Computed values

With r²SCAN, we obtain for PbHfBa2O6 (P4/mmm) (-1.2% uniaxial strain along [001]) a computed bandgap energy of 1.0 eV.
With PBE, we obtain for CdNi2Ca5 (I4/mcm) a magnetic moment per atom of 0.0 μB per atom.